Calculated properties

c-Si, cobalt-tin pair (Co(i)–Sn(Si)), charge +1, spin 1, about C2v symmetry, nucleus: Si with 4 Si at 2.36 to 2.39 Å and 1 Co at 2.70 Å, 2.7 Å from the atom with the most spin by r2SCAN on HSE06 geometries (remark: the isotropic part lacks core polarization) => isotropic ²⁹Si hyperfine coupling a -4.78 MHz, axial ²⁹Si hyperfine coupling b (A∥ = a + 2b) 0.95 MHz
the reaction Ru(cod)(CO)3* + O* → Ru(cod)(CO)2* + CO2* on Ru(0001) precovered with 7.5 O per nm², 1.59 nm² cell, cod: 1,5-cyclooctadiene by rev-vdW-DF2 (remark: this method missed its lab check on clean surfaces' barriers; a ligand is bound by another atom than usual; the barrier may be too low, as DFT didn't follow the whole path; DFT didn't follow the whole path) => activation barrier from the separately adsorbed reactants 1.92 eV
amorphous ternary oxide containing indium and gallium in a mole ratio of 2 to 1, O atom (bonded to 3 In and 1 Ga at 1.85 to 2.36 Å) (the lower in coupling of 2 such), defect-free, quenched sample 3 by LAK on r2SCAN geometries (remark: such values missed their lab check; a learned potential made the glass) => quadrupole coupling C_Q of ¹⁷O -2.45 MHz
β-Si3N4(0001) with 6.0 NH2 and 6.0 NH per nm², reaction N-H* + InEt3 → N-InEt2* + C2H6 (first ligand exchange), 1.50 nm² cell by RPBE//r2SCAN+rVV10 (remark: r2SCAN+rVV10 missed its lab check on barriers) => activation barrier (from the adsorbed state) 1.27 eV, transition-state energy (relative to the separated reactants) 1.48 eV, reverse barrier (from the adsorbed products) 1.64 eV, overall barrier (largest rise from any state to a later one, desorption included) 1.48 eV
wurtzite-type Al0.75Sc0.25N containing Hf at 6.25% of cation sites and charge-balancing cation vacancies at 2.08% of cation sites, (0001) film at -3% biaxial strain, one quasi-random Al32Sc12Hf3N48 cell, lowest unconstrained path found for polarization reversal in 48 formula units by r2SCAN+rVV10 (remark: not checked against measurements) => switching barrier 78.3 meV per formula unit
3C-SiC (F-43m), copper at the silicon position (Cu(Si)), net spin 3 μB at charge 0 and 2 μB at charge -1 by HISS (remark: the spin is unsure) => mass-weighted displacement ΔQ between the charge states (0/-1) 0.92 amu^½ Å, largest displacement of an atom between the charge states (0/-1) 0.08 Å
interstitial Sr atom in hydrogenated amorphous silicon containing 10 at.% hydrogen, charge 0, mean over cells' lowest sites by PBEsol on r2SCAN geometries (remark: not checked against measurements; a learned potential made the glass; the glass settled further in some cells; this method may prefer other sites) => solution energy (against bulk Sr) -1.90 eV, solution energy (against a free Sr atom) -3.71 eV
bare Ni(111), ordered monolayer of the alkyne C12H5F17 (R-C≡CH → RCC* + ½ H2, R = 1H,1H,2H,2H-perfluorodecyl) by BEEF-vdW on rev-vdW-DF2 geometries (remark: this kind of calculation missed its lab check) => packing density with the lowest energy per molecule (out of 2.4, 2.75 and 3.21) 2.75 molecules/nm²
reaction MoH2Cp2* → MoH2(Cp)* + (Cp)* on Mo(110) precovered with 1.7 (Cp) per nm², 1.75 nm² cell by harmonic transition-state theory on RPBE//rev-vdW-DF2 (remark: may be too fast, as any rise to the separated fragments isn't counted) => log10 of the reaction probability per collision from the gas (300 °C, if the layer doesn't block it) 0.0
oxidation by aqueous H2O2 of the Si–Si bond in silicon modeled as a SiH2(SiH3)–SiH3 cluster, 4 further explicit waters, etchant at 1 mol/L, multistep oxidation by DLPNO-CCSD(T)/CBS//B3LYP-D4 plus ωB97M-V/SMD solvation (remark: this method missed its lab check; in ωB97M-V/SMD it lies below a neighboring minimum, so is no barrier from that side) => Gibbs energy of the first transition state relative to the separated reactants (Si-O forms and 2 H transfers, 25 °C) 108.0 kJ/mol
amorphous ternary oxide containing gallium and zinc in a mole ratio of 5 to 1, Ga atom (bonded to 5 O at 1.90 to 1.93 Å), defect-free, quenched sample 5 by r2SCAN with semicore states (remark: such values missed their lab check; a learned potential made the glass) => quadrupole coupling C_Q of ⁷¹Ga -16.0 MHz
GeH2F-SiH3 + CH3C(O)OOH reaction in water (Ge-Si bond oxidation, cluster model of SiGe), 3 further explicit waters, etchant at 1 mol/L, multistep oxidation by PBE0-D3(BJ)/SMD//B3LYP-D4 (remark: this method missed its lab check; ωB97M-V's barriers for Ge and SiGe are far above those from measured etch rates) => Gibbs energy barrier at 25 °C (largest rise from the reactants or any minimum reached first) 83.9 kJ/mol, log10 of the Eyring rate per bond in s⁻¹ (25 °C, 1 mol/L of etchant) -1.9
adsorbed Fe cluster of size n = 4 on an isolated MoS2 monolayer with a 1/16 fraction of S vacancies in its top S plane, lowest form found, unreacted with the surface by rev-vdW-DF2 (remark: the same calculation in r2SCAN+rVV10 missed its lab check; each separated part has a vacancy of its own; rests on an intact structure that is metastable against reacting with the surface) => binding energy per atom against isolated adatoms (positive if bound) -0.16 eV, energy to detach one atom as an isolated adatom -0.01 eV, energy to split into adsorbed clusters of 2 and 2 atoms 0.56 eV
Au adatom on a freestanding BiOCl monolayer by r2SCAN+rVV10 (remark: depends on the cell's size; the same atoms are lower as another defect; one charge is never the lowest in HSE06 (negative U); such values missed their lab check) => transition level above valence band (0/-1) 2.37 eV, transition level below conduction band (0/-1) 0.82 eV, transition level relative to the vacuum level (0/-1) -5.34 eV
zinc-blende GaP, silicon at the gallium position (Si(Ga)), charge +1, Td symmetry, local vibrational mode: the only one, 3-fold degenerate by PBEsol at r2SCAN's lattice => harmonic wavenumber (64-site cell, one k-point) 450 cm-1
Nb (Im-3m), in tension along [111], other stresses relaxed by DFT-r2SCAN (remark: past the first instability in r2SCAN) => stiffness of the softest long-wavelength acoustic wave (at 30% tensile strain) -1.5 GPa, stiffness of the softest long-wavelength acoustic wave (at 32.5% tensile strain) -8.5 GPa